Relaxed structures from a DFT study of F on C's site at the C core of the Lomer edge dislocation in SiC (F-43m)

They can include metastable forms and reference structures, such as a clean host or a free molecule. Learned potentials proposed many of the starting structures, and made any amorphous part.

The defect in the dipole's cell (C279FSi280, charge +1), relaxed in r2SCAN:
560
Lattice="15.3561 -15.482 -1.5404 15.3562 15.482 1.5401 0 0 12.3218" pbc="T T T"
F 15.39 -14.773 -1.288
C 13.949 -12.675 -0.021
C 17.02 -12.686 0.018
Si 15.756 -9.384 0
Si 18.839 -9.426 0.001
Si 12.744 -9.319 -0.004
Si 9.734 -9.21 -0.001
C 14.28 -8.263 -0.002
C 17.319 -8.298 -0.001
C 20.436 -8.347 -0.001
C 8.191 -8.197 -0.001
C 11.275 -8.21 -0.002
Si 6.647 -5.159 0
Si 9.725 -5.16 0
Si 12.734 -5.069 -0.001
Si 15.731 -4.985 -0.001
Si 18.818 -4.945 -0.001
Si 21.957 -4.884 0
Si 25.099 -4.904 0
C 8.185 -4.174 0
C 5.172 -4.053 0.001
C 11.195 -4.057 0
C 14.163 -3.905 -0.001
C 17.214 -3.858 -0.001
C 20.335 -3.791 -0.001
C 26.719 -3.82 0.001
C 23.53 -3.703 0
Si 7.041 -1.036 0
Si 9.34 -1.039 0
Si 28.305 -0.82 0
Si 4.196 -0.67 0.001
Si 12.201 -0.678 0
Si 1.267 -0.635 0.022
Si 15.251 -0.582 0
Si 18.354 -0.515 0
Si 21.544 -0.366 0
Si 25.476 -0.413 -0.001
Si 15.422 -13.654 0.224
C 15.089 -14.896 1.548
C 15.677 -10.479 1.541
C 18.778 -10.542 1.545
C 12.686 -10.38 1.534
Si 8.188 -7.183 1.539
Si 11.274 -7.186 1.538
Si 14.288 -7.191 1.538
Si 17.327 -7.184 1.539
Si 20.435 -7.198 1.54
Si 23.537 -7.215 1.541
C 6.64 -6.175 1.54
C 9.735 -6.176 1.539
C 12.778 -6.117 1.539
C 15.788 -6.079 1.539
C 18.867 -6.071 1.539
C 21.985 -6.037 1.54
Si 8.186 -3.173 1.54
Si 5.249 -3.013 1.542
Si 11.124 -3.015 1.54
Si 14.04 -2.82 1.54
Si 17.095 -2.756 1.54
Si 20.25 -2.667 1.54
Si 23.518 -2.552 1.544
C 6.769 -2.044 1.54
C 9.602 -2.047 1.54
C 12.445 -1.758 1.54
C 3.925 -1.747 1.542
C 15.464 -1.669 1.54
C 18.558 -1.611 1.54
C 21.767 -1.483 1.54
C 25.285 -1.503 1.549
Si 6.253 1.442 1.543
Si 10.147 1.433 1.541
Si 13.331 1.597 1.54
Si 16.421 1.661 1.541
Si 27.669 1.744 1.541
Si 19.442 1.758 1.541
Si 22.26 2.084 1.541
Si 24.843 2.076 1.54
C 8.183 2.409 1.54
C 4.792 2.663 1.541
C 11.597 2.654 1.541
C 14.766 2.756 1.541
C 17.819 2.829 1.541
C 20.707 3.047 1.541
C 26.407 3.034 1.538
C 23.556 3.316 1.539
Si 6.624 5.948 1.54
Si 9.752 5.941 1.541
Si 12.904 6.035 1.541
Si 15.985 6.083 1.541
Si 18.995 6.162 1.541
Si 22.005 6.274 1.54
C 8.185 7.106 1.54
C 11.297 7.123 1.541
C 14.417 7.176 1.542
C 17.455 7.218 1.541
C 20.462 7.276 1.541
Si 18.991 10.416 1.541
Si 12.894 10.518 1.542
Si 15.991 10.492 1.542
C 14.504 11.626 1.542
C 17.554 11.588 1.543
Si 14.089 -11.554 1.552
Si 17.156 -11.591 1.566
Si 26.769 -2.723 1.561
C 28.457 -1.688 1.593
Si 3.089 1.617 1.553
Si 15.33 -13.801 3.1
C 16.984 -12.711 3.082
C 13.923 -12.649 3.082
Si 15.753 -9.381 3.082
Si 18.839 -9.423 3.083
Si 12.741 -9.316 3.079
Si 9.732 -9.21 3.079
C 14.278 -8.26 3.079
C 17.319 -8.296 3.079
C 20.437 -8.345 3.081
C 8.19 -8.196 3.08
C 11.273 -8.209 3.078
Si 6.649 -5.16 3.08
Si 9.726 -5.161 3.08
Si 12.734 -5.069 3.079
Si 15.731 -4.984 3.079
Si 18.819 -4.944 3.079
Si 21.96 -4.883 3.081
Si 25.103 -4.903 3.089
C 8.186 -4.175 3.08
C 5.175 -4.055 3.081
C 11.196 -4.058 3.08
C 14.163 -3.905 3.08
C 17.214 -3.858 3.079
C 20.337 -3.79 3.08
C 26.722 -3.824 3.096
C 23.534 -3.703 3.083
Si 7.041 -1.037 3.082
Si 9.34 -1.039 3.081
Si 4.188 -0.672 3.086
Si 12.201 -0.677 3.081
Si 1.142 -0.578 3.1
Si 15.252 -0.582 3.08
Si 18.356 -0.515 3.08
Si 28.719 -0.536 3.088
Si 21.55 -0.366 3.081
Si 25.525 -0.379 3.083
C 5.903 0.382 3.081
C 10.48 0.377 3.081
C 2.81 0.526 3.082
C 13.579 0.515 3.08
C 16.667 0.576 3.081
C 19.765 0.672 3.081
C 27.339 0.668 3.078
C 22.729 1.066 3.08
C 24.367 1.063 3.081
Si 8.19 3.578 3.082
Si 4.921 3.771 3.085
Si 11.47 3.759 3.081
Si 14.611 3.849 3.081
Si 17.661 3.917 3.081
Si 20.612 4.099 3.081
Si 26.484 4.093 3.078
Si 23.549 4.284 3.079
C 6.6 4.787 3.081
C 9.779 4.779 3.081
C 12.973 4.919 3.081
C 16.069 4.992 3.081
C 19.057 5.108 3.081
C 22.018 5.267 3.08
C 25.082 5.264 3.078
Si 11.29 8.27 3.082
Si 14.404 8.285 3.082
Si 17.443 8.286 3.081
Si 20.458 8.297 3.08
C 9.732 9.433 3.084
C 12.859 9.4 3.083
C 15.94 9.401 3.081
C 18.95 9.369 3.08
Si 14.616 12.714 3.087
Si 17.686 12.669 3.083
C 16.242 13.845 3.08
C 15.075 -14.905 4.618
Si 14.078 -11.553 4.617
Si 17.14 -11.612 4.615
C 15.671 -10.481 4.618
C 18.77 -10.547 4.618
C 12.68 -10.372 4.619
Si 8.189 -7.184 4.621
Si 11.274 -7.187 4.62
Si 14.287 -7.189 4.619
Si 17.328 -7.182 4.618
Si 20.438 -7.195 4.619
Si 23.54 -7.214 4.623
C 6.641 -6.175 4.621
C 9.735 -6.177 4.62
C 12.777 -6.116 4.62
C 15.788 -6.078 4.619
C 18.869 -6.069 4.619
C 21.988 -6.035 4.621
Si 8.188 -3.174 4.621
Si 5.252 -3.014 4.622
Si 11.125 -3.016 4.62
Si 14.041 -2.82 4.62
Si 17.096 -2.756 4.62
Si 20.255 -2.666 4.62
Si 26.821 -2.68 4.624
Si 23.535 -2.544 4.621
C 6.772 -2.046 4.621
C 9.604 -2.048 4.621
C 3.931 -1.753 4.622
C 12.446 -1.758 4.62
C 15.465 -1.669 4.62
C 18.56 -1.611 4.62
C 28.526 -1.62 4.624
C 21.772 -1.482 4.621
C 25.314 -1.489 4.622
Si 6.245 1.441 4.622
Si 10.146 1.433 4.621
Si 3.064 1.61 4.628
Si 13.331 1.597 4.621
Si 16.421 1.661 4.621
Si 19.442 1.758 4.621
Si 27.656 1.758 4.623
Si 22.258 2.084 4.621
Si 24.836 2.082 4.621
C 8.185 2.409 4.621
C 4.787 2.661 4.621
C 11.598 2.654 4.621
C 14.766 2.756 4.621
C 17.819 2.829 4.621
C 20.705 3.047 4.621
C 26.393 3.044 4.619
C 23.549 3.319 4.621
Si 6.625 5.949 4.622
Si 9.753 5.941 4.622
Si 12.905 6.036 4.622
Si 15.986 6.083 4.622
Si 18.995 6.162 4.621
Si 22.004 6.274 4.62
C 8.186 7.106 4.622
C 11.298 7.123 4.622
C 14.418 7.175 4.622
C 17.455 7.219 4.621
C 20.462 7.276 4.62
Si 18.994 10.414 4.62
Si 12.901 10.519 4.625
Si 15.995 10.489 4.623
C 14.511 11.617 4.623
C 17.559 11.585 4.62
Si 15.329 -13.795 6.133
C 13.919 -12.648 6.15
C 16.987 -12.708 6.15
Si 15.754 -9.379 6.153
Si 18.842 -9.42 6.151
Si 12.741 -9.315 6.158
Si 9.732 -9.209 6.162
C 14.278 -8.259 6.159
C 17.32 -8.295 6.157
C 20.439 -8.343 6.156
C 8.19 -8.196 6.162
C 11.273 -8.208 6.161
Si 6.65 -5.161 6.162
Si 9.727 -5.162 6.161
Si 12.735 -5.07 6.16
Si 15.732 -4.984 6.16
Si 18.821 -4.943 6.16
Si 21.964 -4.881 6.16
Si 25.115 -4.891 6.161
C 8.188 -4.176 6.161
C 5.178 -4.056 6.162
C 11.197 -4.058 6.161
C 14.164 -3.905 6.16
C 17.215 -3.858 6.16
C 20.34 -3.789 6.16
C 26.744 -3.802 6.161
C 23.542 -3.698 6.161
Si 7.041 -1.037 6.161
Si 9.34 -1.039 6.161
Si 4.184 -0.673 6.162
Si 12.201 -0.677 6.161
Si 1.135 -0.58 6.165
Si 15.252 -0.582 6.161
Si 18.357 -0.515 6.161
Si 28.727 -0.524 6.161
Si 21.551 -0.365 6.161
Si 25.536 -0.372 6.161
C 5.901 0.382 6.161
C 10.48 0.376 6.161
C 2.804 0.522 6.162
C 13.579 0.515 6.161
C 16.667 0.576 6.161
C 19.765 0.672 6.161
C 27.332 0.67 6.16
C 22.729 1.066 6.161
C 24.366 1.064 6.161
Si 8.19 3.577 6.161
Si 4.915 3.77 6.16
Si 11.471 3.759 6.161
Si 14.611 3.849 6.162
Si 17.661 3.917 6.162
Si 20.611 4.099 6.161
Si 26.482 4.098 6.161
Si 23.546 4.286 6.161
C 6.598 4.786 6.16
C 9.779 4.779 6.161
C 12.973 4.919 6.162
C 16.07 4.992 6.162
C 19.056 5.108 6.162
C 22.016 5.269 6.161
C 25.078 5.267 6.161
Si 11.293 8.27 6.163
Si 14.407 8.285 6.163
Si 17.445 8.286 6.162
Si 20.459 8.297 6.161
C 9.735 9.432 6.166
C 12.862 9.4 6.164
C 15.943 9.4 6.163
C 18.952 9.369 6.161
Si 14.635 12.72 6.162
Si 17.693 12.663 6.166
C 16.268 13.815 6.164
C 15.079 -14.904 7.682
Si 14.09 -11.551 7.678
Si 17.165 -11.581 7.662
C 15.679 -10.475 7.695
C 18.785 -10.535 7.689
C 12.686 -10.377 7.703
Si 8.189 -7.183 7.702
Si 11.274 -7.186 7.702
Si 14.289 -7.191 7.7
Si 17.328 -7.184 7.698
Si 20.437 -7.198 7.698
Si 23.539 -7.215 7.698
C 6.641 -6.175 7.703
C 9.736 -6.176 7.702
C 12.778 -6.117 7.701
C 15.789 -6.079 7.7
C 18.869 -6.071 7.7
C 21.987 -6.037 7.699
Si 8.188 -3.173 7.701
Si 5.252 -3.013 7.702
Si 11.125 -3.016 7.701
Si 14.041 -2.82 7.701
Si 17.096 -2.756 7.701
Si 20.255 -2.666 7.701
Si 26.82 -2.68 7.698
Si 23.535 -2.544 7.701
C 6.772 -2.046 7.701
C 9.604 -2.048 7.701
C 3.93 -1.752 7.703
C 12.446 -1.758 7.701
C 15.465 -1.669 7.701
C 18.56 -1.611 7.701
C 28.523 -1.621 7.696
C 21.772 -1.482 7.701
C 25.314 -1.489 7.7
Si 6.245 1.441 7.7
Si 10.146 1.433 7.701
Si 3.066 1.612 7.693
Si 13.331 1.597 7.701
Si 16.421 1.662 7.701
Si 19.442 1.758 7.701
Si 27.655 1.757 7.696
Si 22.258 2.084 7.701
Si 24.836 2.082 7.701
C 8.185 2.409 7.701
C 4.787 2.662 7.699
C 11.598 2.654 7.701
C 14.766 2.756 7.702
C 17.819 2.829 7.702
C 20.705 3.047 7.702
C 26.393 3.044 7.702
C 23.549 3.319 7.701
Si 6.625 5.948 7.699
Si 9.753 5.94 7.701
Si 12.906 6.035 7.702
Si 15.987 6.083 7.703
Si 18.996 6.163 7.702
Si 22.004 6.275 7.702
C 8.186 7.105 7.701
C 11.299 7.122 7.702
C 14.419 7.175 7.703
C 17.456 7.219 7.703
C 20.461 7.278 7.703
Si 18.996 10.412 7.704
Si 12.909 10.526 7.703
Si 15.999 10.492 7.704
C 14.516 11.621 7.704
C 17.566 11.58 7.705
Si 15.433 -13.561 8.889
C 17.041 -12.668 9.215
Si 15.757 -9.382 9.237
Si 18.84 -9.424 9.237
Si 12.745 -9.319 9.243
Si 9.734 -9.21 9.242
C 14.281 -8.263 9.241
C 17.32 -8.298 9.239
C 20.437 -8.347 9.239
C 8.192 -8.197 9.243
C 11.276 -8.211 9.242
Si 6.647 -5.159 9.243
Si 9.726 -5.16 9.242
Si 12.735 -5.069 9.241
Si 15.731 -4.985 9.24
Si 18.819 -4.945 9.24
Si 21.959 -4.884 9.239
Si 25.102 -4.903 9.233
C 8.186 -4.175 9.242
C 5.174 -4.053 9.243
C 11.196 -4.057 9.241
C 14.164 -3.905 9.241
C 17.214 -3.858 9.241
C 20.337 -3.791 9.24
C 26.721 -3.824 9.227
C 23.533 -3.704 9.238
Si 7.04 -1.037 9.24
Si 9.339 -1.039 9.241
Si 4.186 -0.669 9.238
Si 12.201 -0.677 9.241
Si 1.14 -0.573 9.234
Si 15.252 -0.582 9.241
Si 18.356 -0.515 9.241
Si 28.716 -0.541 9.234
Si 21.55 -0.366 9.241
Si 25.524 -0.38 9.239
C 5.901 0.383 9.241
C 10.48 0.377 9.241
C 2.807 0.53 9.241
C 13.579 0.515 9.241
C 16.667 0.576 9.241
C 19.764 0.672 9.241
C 27.339 0.668 9.243
C 22.729 1.066 9.242
C 24.366 1.063 9.241
Si 8.191 3.578 9.24
Si 4.923 3.772 9.235
Si 11.471 3.759 9.242
Si 14.612 3.849 9.242
Si 17.661 3.917 9.242
Si 20.612 4.099 9.242
Si 26.485 4.093 9.243
Si 23.549 4.284 9.243
C 6.601 4.787 9.24
C 9.779 4.779 9.242
C 12.973 4.919 9.242
C 16.07 4.992 9.242
C 19.057 5.108 9.242
C 22.018 5.268 9.243
C 25.082 5.265 9.243
Si 11.293 8.27 9.241
Si 14.407 8.286 9.243
Si 17.444 8.287 9.244
Si 20.458 8.299 9.244
C 9.734 9.432 9.237
C 12.863 9.401 9.242
C 15.943 9.402 9.245
C 18.95 9.371 9.247
Si 14.634 12.722 9.246
Si 17.692 12.666 9.244
C 16.266 13.818 9.248
C 13.933 -12.671 9.265
C 28.449 -1.688 10.731
Si 14.098 -11.559 10.782
Si 17.155 -11.596 10.782
C 15.68 -10.485 10.779
C 18.776 -10.546 10.78
C 12.693 -10.385 10.781
Si 8.188 -7.183 10.782
Si 11.274 -7.186 10.781
Si 14.289 -7.191 10.78
Si 17.328 -7.185 10.78
Si 20.435 -7.199 10.78
Si 23.537 -7.215 10.78
C 6.64 -6.174 10.782
C 9.735 -6.176 10.782
C 12.778 -6.117 10.781
C 15.789 -6.079 10.78
C 18.867 -6.071 10.78
C 21.985 -6.038 10.781
Si 8.185 -3.172 10.782
Si 5.247 -3.012 10.782
Si 11.124 -3.015 10.781
Si 14.04 -2.82 10.781
Si 17.095 -2.756 10.781
Si 20.25 -2.667 10.781
Si 26.766 -2.722 10.763
Si 23.517 -2.552 10.778
C 6.767 -2.043 10.782
C 9.602 -2.047 10.782
C 12.445 -1.758 10.781
C 3.924 -1.745 10.783
C 15.464 -1.669 10.781
C 18.558 -1.611 10.781
C 21.766 -1.484 10.781
C 25.282 -1.503 10.773
Si 6.254 1.442 10.778
Si 10.147 1.433 10.781
Si 3.091 1.617 10.77
Si 13.331 1.597 10.782
Si 16.421 1.662 10.782
Si 27.668 1.744 10.779
Si 19.442 1.758 10.782
Si 22.259 2.085 10.781
Si 24.843 2.076 10.781
C 8.183 2.409 10.781
C 4.794 2.663 10.779
C 11.598 2.654 10.782
C 14.766 2.756 10.782
C 17.819 2.829 10.782
C 20.706 3.047 10.782
C 26.406 3.034 10.782
C 23.556 3.316 10.783
Si 6.625 5.948 10.78
Si 9.753 5.941 10.781
Si 12.905 6.036 10.782
Si 15.986 6.083 10.783
Si 18.996 6.162 10.783
Si 22.005 6.274 10.783
C 8.186 7.106 10.78
C 11.298 7.123 10.782
C 14.418 7.175 10.783
C 17.456 7.219 10.784
C 20.462 7.276 10.783
Si 18.991 10.419 10.788
Si 12.901 10.521 10.781
Si 15.994 10.492 10.786
C 14.512 11.622 10.786
C 17.555 11.594 10.794
C 5.902 0.386 12.322
C 10.479 0.377 12.322
C 2.805 0.538 12.322
C 13.578 0.515 12.322
C 16.666 0.576 12.322
C 19.762 0.671 12.322
C 27.33 0.685 12.32
C 22.721 1.066 12.322
C 24.357 1.058 12.322
Si 8.19 3.578 12.322
Si 4.92 3.77 12.321
Si 11.47 3.759 12.322
Si 14.611 3.849 12.322
Si 17.661 3.917 12.322
Si 20.613 4.099 12.322
Si 26.491 4.09 12.321
Si 23.552 4.284 12.322
C 6.599 4.786 12.321
C 9.778 4.779 12.322
C 12.973 4.919 12.323
C 16.07 4.992 12.323
C 19.058 5.107 12.323
C 22.02 5.267 12.322
C 25.086 5.262 12.322
Si 11.29 8.27 12.322
Si 14.404 8.285 12.323
Si 17.443 8.286 12.324
Si 20.458 8.298 12.323
C 9.732 9.433 12.32
C 12.859 9.401 12.323
C 15.94 9.402 12.325
C 18.95 9.369 12.325
Si 14.611 12.72 12.324
Si 17.68 12.683 12.335
C 16.23 13.872 12.347
